crystal	system	method	remark	stable charge with the Fermi level at the VBM of amorphous Si3N4 [e]	stable charge with the Fermi level at the CBM of amorphous Si3N4 [e]
N vacancy near the interface of SiO2 on Si3N4	within a-Si3N4, 0.7 Å beyond interface 1, first shell of 3 Si	HISS	one site in one model; shallow levels aren't counted; the defect moves or rebonds away from this site	1	-1